r²SCAN predicts that the recoil ejection of SiO from the surface of Si0.5Ge0.5(100)-(2 × 1) with singly H-capped dimer atoms and 6.5 × 10¹⁴ cm⁻² of added O (SiO with its bridging ligands kicked collectively along the outward normal, 1 Si–Ge + 2 Si–O + 1 O–Si bonds to the surface, Si depth 2.45 Å below the top atom, cell area 1.22 nm², 0 K) has a length of its Si-Ge bond to the surface (before the kick) of 2.31 Å, a mean length of its Si-O bonds to the surface (before the kick) of 1.63 Å, a length of its O-Si bond to the surface (before the kick) of 1.63 Å, a Si-O bond length within the group (before the kick) of 1.62 Å, a total Bader charge of the group (before the kick) of 0.96 e and a mean Bader charge of the O bonded to it (before the kick) of -1.63 e.